compound  space group  case  method  result  expt.
TiPN<sub>3</sub>  Amm2, #38  substitutional iron impurity at the titanium site (Fe<sub>Ti</sub>), 1 of 6 replaced  DFT-r2SCAN  lattice parameter a 2.799 angstrom; unit cell dimension b 5.287 angstrom; c 8.533 angstrom; average distance from the dopant site to its 5 nearest neighbors 1.951 angstrom; ΔV<sub>atom</sub>/V<sub>atom</sub> -0.729 %  -
Sn2Ge5Si5  P1  -  DFT-PBEsol  lattice parameter a 4.040 angstrom; unit cell dimension b 8.116 angstrom; c 9.029 angstrom  -
ordered Sn<sub>0.625</sub>Si<sub>0.375</sub>  Cm, #8  substitutional carbon impurity at the tin site (C<sub>Sn</sub>) (site 5 of 5), 10% C doping  DFT-r2SCAN  lattice parameter a 15.63 angstrom; unit cell dimension b 4.212 angstrom; c 7.272 angstrom; average distance from the dopant site to its 4 nearest neighbors 2.307 angstrom; ΔV<sub>atom</sub>/V<sub>atom</sub> -8.871 %  -
fluorite-type platinum dialuminide  Fm-3m, #225  substitutional indium impurity at the aluminum site (In<sub>Al</sub>), 1 of 16 replaced  DFT-PBEsol  lattice parameter a 5.930 angstrom; average distance from the dopant site to its 4 nearest neighbors 2.652 angstrom; ΔV<sub>atom</sub>/V<sub>atom</sub> 1.731 %  -
fcc scandium  -  substitutional hafnium impurity (Hf<sub>Sc</sub>), 1 of 27 replaced  DFT-r2SCAN  lattice parameter a 4.638 angstrom; average distance from the dopant site to its 12 nearest neighbors 3.222 angstrom; ΔV<sub>atom</sub>/V<sub>atom</sub> -0.643 %  -
zincblende gallium nitride  F-43m, #216  -  DFT-PBEsol  lattice parameter a 4.497 angstrom; volumetric mass density 6.117 g/cm3; average distance from each atom to its closest neighbor 1.947 angstrom; average nearest-neighbor distance around Ga (CN = 4) 1.947 angstrom  a = 4.51 Å (cubic), density = 6.095 g/cm³ (zincblende)
L1₀-ordered AgAu  -  -  DFT-PBE  lattice parameter a 2.909 angstrom; c 4.209 angstrom; volumetric mass density 14.21 g/cm3; average distance from each atom to its closest neighbor 2.909 angstrom; shortest interatomic distance 2.909 angstrom  -
YBCO (YBa2Cu3O7)  -  Cl substituting for O (site 3 of 4), 7.14% Cl  DFT-r2SCAN  lattice parameter a 3.802 angstrom; unit cell dimension b 3.896 angstrom; c 13.26 angstrom; average distance from the dopant site to its 2 nearest neighbors 2.299 angstrom; ΔV<sub>atom</sub>/V<sub>atom</sub> 14.08 %  -
Na<sub>6</sub>HgSb  P-6m2, #187  substitutional tin impurity at the antimony site (Sn<sub>Sb</sub>), 1 of 6 replaced  DFT-PBEsol  lattice parameter a 6.852 angstrom; c 5.466 angstrom; average distance from the dopant site to its 12 nearest neighbors 3.370 angstrom; ΔV<sub>atom</sub>/V<sub>atom</sub> 0.112 %  -
211 MAX phase vanadium aluminum carbide  -  substitutional zinc impurity at the aluminum site (Zn<sub>Al</sub>), 1 of 8 replaced  DFT-r2SCAN  lattice parameter a 2.884 angstrom; c 13.13 angstrom; average distance from the dopant site to its 12 nearest neighbors 2.804 angstrom; ΔV<sub>atom</sub>/V<sub>atom</sub> 0.043 %  -
Hf2ZrTa3N6  P3m1  O substituting for N (site 6 of 6), 1 in 24  DFT-r2SCAN  lattice parameter a 3.037 angstrom; c 16.73 angstrom; average distance from the dopant site to its 6 nearest neighbors 2.280 angstrom; ΔV<sub>atom</sub>/V<sub>atom</sub> 0.153 %  -
TiSi (titanium monosilicide)  Cmmm, #65  -  DFT-PBE  lattice parameter a 3.655 angstrom; unit cell dimension b 4.193 angstrom; c 3.810 angstrom; volumetric mass density 4.320 g/cm3; average distance from each atom to its closest neighbor 2.640 angstrom; shortest interatomic distance 2.640 angstrom  TiSi (Pnma): density = 4.21 g/cm³ (X-ray)
PbCdTe<sub>2</sub>  Pmn2<sub>1</sub>, #31  -  DFT-PBE  lattice parameter a 4.678 angstrom; unit cell dimension b 12.16 angstrom; c 4.899 angstrom; volumetric mass density 6.850 g/cm3; average distance from each atom to its closest neighbor 2.950 angstrom; shortest interatomic distance 2.850 angstrom  -
AlB2-type titanium diboride  -  substitutional scandium impurity at the titanium site (Sc<sub>Ti</sub>), 1 of 8 replaced  DFT-r2SCAN  lattice parameter a 3.040 angstrom; c 3.266 angstrom; average distance from the dopant site to its 12 nearest neighbors 2.420 angstrom; ΔV<sub>atom</sub>/V<sub>atom</sub> 2.014 %  -
Li<sub>2</sub>Si  R-3m, #166  -  DFT-PBEsol  lattice parameter a 4.304 angstrom; c 18.36 angstrom  -
WCrSi<sub>4</sub>  C2/m, #12  -  DFT-PBEsol  lattice parameter a 8.278 angstrom; unit cell dimension b 3.142 angstrom; c 6.253 angstrom  -